Simulation summary

VSeS (space group P-6m2) / optB86b-vdW (remark: doubtful: it includes the strain energy of another functional's geometry) / formation energy -0.9 eV/atom
PbAgN (space group P6₃mc) / GGA-PBEsol / formation energy 0.6 eV/atom
ordered Ta₀.₅Nb₀.₅P (space group P-6) / rSCAN (remark: doubtful: it includes the strain energy of another functional's geometry) / formation energy -0.5 eV/atom
HfCaO₂F₂ (space group R3m) / SevenNet-0 (machine-learned potential) / formation energy -3.6 eV/atom
Mg₂Er Laves phase / PET-OMat-S (machine-learned potential) / formation energy 0.0 eV/atom
CuLiS (space group P-42m) / GGA-PBE / formation energy -0.7 eV/atom
Al₂InSb₂As (space group P3m1) / PET-OMat-S (machine-learned potential) / formation energy -0.2 eV/atom
wurtzite-derived orthorhombic SnZnN₂ (space group Pna2₁) / GGA-PBEsol (remark: doubtful: it includes the strain energy of another functional's geometry) / formation energy -0.1 eV/atom
BiZr₃ (space group P6₃/mmc) / LDA (remark: doubtful: it includes the strain energy of another functional's geometry) / formation energy -0.2 eV/atom
TaW3Mo3 (space group Cm) / r²SCAN (remark: doubtful: it includes the strain energy of another functional's geometry) / formation energy 0.0 eV/atom
Re₂Cd₂O₇ (space group Fd-3m) / GGA-PBE (remark: doubtful: it includes the strain energy of another functional's geometry) / formation energy -1.4 eV/atom
Ge3SeTe2 (space group C2/m) / LDA (remark: doubtful: it includes the strain energy of another functional's geometry) / formation energy -0.1 eV/atom